Task: estimate the DFT (PBEsol) result for Cu self-diffusion along the Σ3 (112)[1-10] symmetric tilt grain boundary in fcc Cu (remark: the same calculation in r2SCAN missed its lab check).
Answer: Cu monovacancy formation energy 0.86 eV and Cu self-interstitial formation energy 1.35 eV

Q: What does r2SCAN+rVV10 give for HBr adsorbed on Si(100)-(2×1), with one H on each dimer atom (coverage 0.85 per nm², intact)?
A: The net Bader charge of the adsorbate is -0.02 e and the vacuum level shift ΔE_vac due to adsorption is 0.15 eV.

Q: What does r2SCAN meta-GGA give for a complex of a carbon-for-silicon substitution and a native oxygen interstitial in low quartz (silicon dioxide) (defect charge of 0) (remark: such values missed their lab check)?
A: The O 1s XPS binding energy shift from the pristine host (initial-state approximation, one atom 3.3 Å away from the defect center) is 0.07 eV, the initial-state O 1s BE shift vs. pristine bulk (one atom at 3.4 Å from the defect center, lower-valued of 2 distinct environments there) is -0.12 eV, the initial-state O 1s core-level shift (CLS, binding-energy scale) from pristine bulk for one atom in the shell 3.4 Å from the defect center, higher in value of the shell's 2 site classes is 0.08 eV, the O 1s XPS binding energy shift from the pristine host (initial-state approximation, one atom 3.7 Å away from the defect center) is 0.10 eV and the O 1s XPS binding energy shift from the pristine host (initial-state approximation, one atom 3.9 Å away from the defect center) is 0.06 eV.

Q: What does HSE06 hybrid DFT give for the palladium interstitial in t-zirconium dioxide (remark: a lower state may be missing; this method missed its lab check on levels)?
A: The no-phonon line energy for hole trapping by the defect in charge state +1 is 3.02 eV, the lattice relaxation energy for hole capture by the +1 charge state is 1.47 eV, the mean phonon energy Eph for capture of a hole by the +1 charge state is 54 meV, the lower bound to the Huang-Rhys S factor for hole capture at a centre in charge state +1 is 27.1, the classical hole capture barrier from the configuration coordinate diagram (initial charge +1) is 0.41 eV and the luminescence band maximum for radiative capture of a hole by the defect with charge +1 is 1.55 eV.

Task: estimate the ωB97M-V//PBE0-D3(BJ) result for the gas-phase reaction Ni(dmap)2 + NH3 → Ni(NH2)(dmap) + Hdmap (dmap: 1-dimethylamino-2-propoxo) (remark: not checked against measurements; unsure, as CCSD(T) disagrees; a ground state's spin is unsure).
Answer: heat of reaction at 298 K (ΔH, negative if exothermic) 116.0 kJ mol⁻¹, Gibbs free energy of reaction at 298 K and 1 bar 89 kJ mol⁻¹, Gibbs free energy of reaction at 500 K and 1 bar 70 kJ mol⁻¹ and Gibbs free energy of reaction at 700 K and 1 bar 51 kJ mol⁻¹

Task: estimate the r2SCAN meta-GGA result for the Si-decorated (10-12)[1-210] symmetric tilt grain boundary in hcp Ru (replacing Ru, 2.92 solute atoms per nm²).
Answer: d_min(Si-Ru) 2.50 Å, Bader charge on the silicon solute 0.52 e and change in grain boundary normal expansion with respect to the clean boundary -0.08 Å

Q: What does PBEsol ΔSCF on r2SCAN+rVV10 geometries give for an O atom (bonded to C, and to 2 Hf of the surface) of intact adsorbed acetic acid on aminated (001) surface of monoclinic HfO2 with 3.8 bridging NH2 and 3.8 bridging OH groups per nm² (surface coverage 0.95 nm⁻²) (remark: not checked against measurements; the surface is metastable, as it has a lower form; at best metastable, as a reacted form is lower; a bond of the surface opens)?
A: The O 1s binding energy minus that of O bonded to C in gaseous AcOH is -2.23 eV.

Q: What does r2SCAN-D4//ωB97X-D3(BJ) give for electron-impact ion-pair formation from gas-phase MoOClBr giving MoClBr⁺ and O⁻ (remark: not checked against measurements)?
A: The thermochemical threshold Eth(0 K) is 13.68 eV.

Q: What does r2SCAN meta-GGA give for an H atom (neighbours Ga at 1.63 Å (which has 3 O), In at 1.89 Å (4 O); nearest O at 2.72 and 2.76 Å) at an O vacancy holding one H (charge 0; as H on metal; the missing O was bonded to 2 In and 1 Ga; nearest metals Ga at 1.7 Å, In at 1.9 Å, Ga at 3.3 Å, In at 3.4 Å and Zn at 3.7 Å) in low-density amorphous InGaZnO4 (4.75 g/cm³) (remark: not checked against measurements; a learned potential made the glass; this form is never the stable one in HSE06)?
A: The Fermi contact term of the ¹H hyperfine interaction is 8.5 MHz, the smallest-magnitude principal value of the ¹H hyperfine tensor is 7.5 MHz, the principal ¹H hyperfine coupling constant of intermediate magnitude is 8.0 MHz and the ¹H HFCC (largest-magnitude principal component) is 9.9 MHz.

Task: estimate the r2SCAN meta-GGA result for the carbon interstitial in cubic nickel monoaluminide (Pm-3m, cubic) (another low-lying interstitial site, carbon adjacent to 2 aluminum and 4 nickel atoms, 1.43 Å from the nearest aluminum position in the perfect crystal).
Answer: shortest C-Al interatomic distance 1.86 Å and shortest C-Ni interatomic distance 1.96 Å

Task: estimate the r2SCAN+rVV10 result for perovskite-type SrHfO3 ((001)-oriented film under -3% biaxial strain, space group I4/mcm, pseudocubic setting with a ≤ b) (remark: not checked against measurements).
Answer: cell length a 3.953 Å, b 3.953 Å, cell parameter along the c axis 4.192 Å, V/Z 65.50 Å^3 and mean bridging-anion bond angle between neighbouring octahedra 160.9 degrees

Task: estimate the optB88-vdW//rev-vdW-DF2 result for the reaction TiCl* → Ti* + Cl* on Si-terminated C54-TiSi2(111) (remark: the same calculation in rev-vdW-DF2 missed its lab check).
Answer: ETS − EIS, with the adsorbed reactant as initial state 1.29 eV

Q: What does B2GP-PLYP-D3(BJ)//ωB97X-D3(BJ) give for the gas-phase ion-pair formation e⁻ + Hf(MeCp)2Me → Hf(MeCp)2⁺ + CH3⁻ + e⁻ (remark: not checked against measurements)?
A: The thermochemical threshold Eth(0 K) is 8.44 eV.

Q: What does r2SCAN+rVV10 give for the reaction Ge-O + HF → Ge-F + H-O of one molecule with one Ge-O bond in GeO2 in non-crystalline form (at one 1.76 Å bond picked as typical, with the attacked Ge bonded to O at 1.74, O at 1.76, O at 1.76 and O at 1.77 Å, and the leaving O to 2 Ge at an angle of 126° to the bond) (remark: a learned potential made the glass)?
A: The calculated Eg(Γ) before the molecule arrives is 3.62 eV and the calculated Eg (supercell, Γ, pre-reaction complex) is 3.61 eV.

Q: What does ωB97X-D3(BJ) give for the gas-phase abstraction reaction of PtCl2(CO)2 with SiH3 to give PtCl(CO)2 and SiH3Cl?
A: The entropy of activation at 298 K and 1 bar (doublet pathway, from separated reactants) is -146.0 J/(mol K) and the zero-point energy of the doublet transition state relative to the separated reactants is 7.6 kJ mol⁻¹.

Task: estimate the RPBE//rev-vdW-DF2 result for the reaction CH2N* → CH2* + N* on Si-terminated PtSi(011) (axes b < a < c) (remark: the surface itself rearranges; a much lower path may exist).
Answer: ETS − EIS, with the adsorbed reactant as initial state 2.44 eV

Task: estimate the r2SCAN+rVV10 result for a Si atom (in BrSi; bonded to Br, and to 2 Ru of the surface) of reacted SiBr4 (split into BrSi (on Ru), 2 × Br (on Al and Ru) and Br (on Ru)) on clean (110)-oriented RuAl surface (surface coverage 1.00 nm⁻²) (remark: other products may be lower).
Answer: interatomic distance between bonded Si and Br atoms 2.21 Å, shortest Si–Ru bond length to the surface 2.22 Å, largest Si(adsorbate)–Ru(surface) bond distance 2.30 Å and height h above the top non-H atom of the adsorbate-free slab 1.8 Å

Task: estimate the r2SCAN meta-GGA result for an extra Be atom in amorphous W2N (relaxed from the largest voids, mean over sites) (remark: this method missed its lab check; a learned potential made the glass; the glass settled further at some sites; single hops understate the barrier to diffusion).
Answer: smallest single-jump activation barrier 0.91 eV and E_sol at the saddle point of the easiest hop, referenced to bulk Be 0.49 eV

Task: estimate the r2SCAN meta-GGA result for an In atom (bonded to 6 O; to 5 O without the defect; 2.69 Å from the defect) at interstitial H (charge +1; as a hydroxyl; nearest metals Zn at 2.3 Å, Zn at 2.6 Å, Zn at 2.6 Å, In at 2.7 Å and In at 2.8 Å) in amorphous In-Ga-Zn-O (In:Ga:Zn = 1:1:2) (remark: not checked against measurements; a learned potential made the glass; without the cell's charged background, about 0.2 eV higher per unit of positive charge; with the core hole its sign may differ).
Answer: initial-state indium 1s core-electron binding energy minus its mean value in the film without defects 0.01 eV and initial-state In 1s core-level shift (CLS) from the same atom's binding energy in the pristine structure 0.25 eV

Task: estimate the DFT-LDA result for a (111) SrTiO3/BaTiO3 perovskite SL (alternating layers 1 and 3 cation planes thick, mechanically free) (remark: not checked against measurements).
Answer: total energy minus the combined energy of 0.25 SrTiO3 and 0.75 BaTiO3, each in the perovskite structure 21.7 meV per formula unit

Task: estimate the r2SCAN meta-GGA result for polar orthorhombic (Pca21) Hf0.5Zr0.5O2 with Ba on 6.25% of the cation sites and compensating vacancies on 3.12% of the O sites (stress-free, one quasi-random Hf15Zr15Ba2O62 cell, single domain, axis 1 the long one and 3 along the polarization as counted from fluorite) (remark: not checked against measurements).
Answer: stiffness matrix element C11 329 GPa, stiffness matrix element C22 325 GPa, stiffness matrix element C33 340 GPa, stiffness matrix element C23 106 GPa, stiffness matrix element C13 95 GPa and stiffness matrix element C12 117 GPa

Task: estimate the PBE0-D3(BJ)//ωB97X-D3(BJ) result for the gas-phase dissociation InMe(NH2)2 → InMe(NH2) + NH2 (remark: not checked against measurements).
Answer: dissociation energy at 0 K 3.01 eV

Task: estimate the rev-vdW-DF2//r2SCAN+rVV10 result for the reaction Li* + F* + CH4(g) → Li(CH3)* + HF(g) at a top Li atom (originally bonded to 5 F) on (100) facet of LiF (1.18 nm² surface cell) (remark: not checked against measurements).
Answer: energy change on ligand uptake 3.58 eV

Q: What does a collision-limit estimate on ωB97M(2)//PBE0-D3(BJ) give for the gas-phase reaction TiCp2(NEt2)2 → TiCp2(NEt2) + NEt2 (remark: not checked against measurements)?
A: The log10(k∞,max/s⁻¹) at 200 °C is 0.6, the log10(k∞,max/s⁻¹) at 300 °C is 4.1 and the log10(k∞,max/s⁻¹) at 400 °C is 6.6.